crystal	symmetry	case	functional	remark	result
(100) orthorhombic ordered HgSe0.5Te0.5 surface	Pmn21	6.7 Å film	HSE12	-	calculated direct band gap 1.620 eV
Cs2SnCl4Br2	I4/mmm	(100) surface, 7.5 Å film	HSEsol	-	E_vac − E_CBM 4.04 eV
(100) tetragonal AuPdPtTi surface	I-4m2	3.9 Å film	mBEEF	-	near-Fermi-level density of states (DOS, window half-width ≈ 0.2 eV) 0.924 states/eV per atom
monoclinic ordered Hg0.5Zn0.5S0.5Se0.5	Cm	N replacing S (N_S) (next to 1 Hg and 3 Zn), 1 in 9	hybrid DFT (HSE06)	-	energy of substitution 3.97 eV
rhombohedral Al6Ti7	R-3m	neutral Ti vacancy (V_Ti) (6-fold site), 52-atom cell	DFT-PBEsol	-	near-Fermi-level density of states (DOS, window half-width ≈ 0.4 eV) 0.847 states/eV per atom
(001) orthorhombic BaPdSr2 surface	Cmcm	5.2 Å film	MACE-MPA-0 (machine-learned potential)	-	surface energy γ 0.27 J m⁻²
(110) cubic AgCl6Fr2Sc surface	Fm-3m	7.3 Å film	hybrid DFT (HSE06)	-	avg. NN distance r_NN 2.728 angstrom; slab thickness d between the centres of the outermost atoms 7.117 angstrom; closest atom–atom distance 2.370 angstrom
Ag3Te	P63/mmc	(10-10) surface, 10.7 Å film	DFT-PBEsol	-	calculated E_gap 0.00 eV
Ti2Ni3Si4	P21/c	Zr substituting for Ti, 1 in 8	r2SCAN+SOC	-	near-Fermi-level density of states (DOS, window half-width ≈ 0.4 eV) 0.432 states/eV per atom
rhombohedral manganese selenide (MnSe)	R-3m	S replacing Se (S_Se) (site 1 of 2), 1 in 12	DFT-PBEsol	not the ground state	near-Fermi-level density of states (DOS, window half-width ≈ 0.4 eV) 0.758 states/eV per atom; spin polarization near the Fermi level -14.23 %; total spin moment per cell 48.01 μ_B; maximum atom-resolved spin moment 3.803 μ_B
Li4Ba3Bi4	C2/m	Sb substituting for Bi (6-fold site), 1 in 12	hybrid DFT (HSE06)	-	energy of substitution -0.28 eV
tetragonal CaLa2Zn3	P4/mmm	Ag replacing Zn (Ag_Zn) (next to 4 Ca and 4 La), 1 in 12	r2SCAN+SOC	doubtful: it includes the strain energy of another functional's geometry	energy of substitution -0.04 eV